Calculated properties

Q: What does SG4 give for AuPt2 in P-3m1?
A: The electronic DOS in a window of about ±0.2 eV centered on the Fermi energy is 1.185 states/eV per atom and the Fermi-surface average of vF is 4.158 10⁵ m/s.

Task: estimate the HISS result for CaGa2Ni2 in P4/nmm.
Answer: electronic DOS in a window of about ±0.2 eV centered on the Fermi energy 0.414 states/eV per atom

Task: estimate the BEEF-vdW result for the (110) surface plane of GaNi2Sc3 in P4/mmm (d_slab = 4.5 Å) (remark: doubtful).
Answer: electronic DOS in a window of about ±0.2 eV centered on the Fermi energy 0.946 states/eV per atom

Task: estimate the HSE06 hybrid DFT result for the (101) surface plane of Co5Fe in P4/mmm (d_slab = 14.3 Å) (remark: doubtful: the run may have ended in a false, metastable or unconverged electronic or spin state).
Answer: electronic DOS in a window of about ±0.2 eV centered on the Fermi energy 0.295 states/eV per atom and electron spin polarization in an energy window around EF -26.59 %